⅓ Br + ⅓ Cl + ⅓ NC on Si(111) at +2% strain by PBEsol -> grafting energy -0.547 eV per site
two-thirds As-terminated, one-third H-terminated Si(111) surface held at +0.7% strain by PBEsol -> grafting energy -0.260 eV per site
−3% strained Si(111) with a mixed 2:1 CH3/Br termination by PBEsol -> grafting energy -0.0313 eV per site
Ge(111) surface with 2/3 ML I and 1/3 ML OLi at a strain of −2% by our DFT code (LDA) -> grafting energy -0.876 eV per site, ionization potential (IP) 4.10 eV
Cl on strained Ge(111) (ε = +0.5%) by VASP (PBE) -> grafting energy -0.444 eV per site
⅔ F + ⅓ Cl on the Si face of 3C-SiC(111) at +2% strain by PBEsol -> grafting energy -0.961 eV per site
Si-face 3C-SiC(111) terminated with 2/3 I and 1/3 NC by VASP (PBE) -> grafting energy 0.847 eV per site
Si-face 3C-SiC(111) terminated with 2/3 ML CN and 1/3 ML Br under −3% strain by our DFT code (LDA) -> grafting energy 0.0673 eV per site, ionization potential (IP) 9.17 eV, χ 8.09 eV
germanium (111) surface at +0.5% applied strain with CH3 grafted on two-thirds of the sites and SiH3 on the rest by PBEsol -> grafting energy 0.264 eV per site
CN/H/OCH3-terminated Si(111) (1:1:1) at a strain of −1.5% by VASP (PBE) -> grafting energy -0.205 eV per site, ionization potential (IP) 5.71 eV, χ 5.27 eV
⅔ F + ⅓ H on diamond (111) at −3% strain by PBEsol -> grafting energy 0.717 eV per site
Si(111) surface functionalized with an equimolar mixed monolayer of As, CF3 and CH3 by VASP (PBE) -> grafting energy 0.148 eV per site, ionization potential (IP) 5.29 eV
(111) diamond face strained by −3% with hydrogen on two thirds of its sites and OH on the rest by PBEsol -> grafting energy 0.313 eV per site
C face of 3C-SiC(111) with 1/3 ML each of CN, H and SiH3 at a strain of +0.8% by PBEsol -> grafting energy 0.152 eV per site
CH3 on Ge(111) at +0.5% strain by PBEsol -> grafting energy 0.482 eV per site
Si(111) terminated with 2/3 F and 1/3 SiH3 by VASP (PBE) -> grafting energy -0.600 eV per site, ionization potential (IP) 5.43 eV, χ 4.86 eV